LDA predicts that neutral Ta(Nb) in tantalum niobium carbide Ta3Nb2C5 (space group C2/m, no. 12) (30-atom supercell, elemental reference states) has an E_form of -0.05 eV.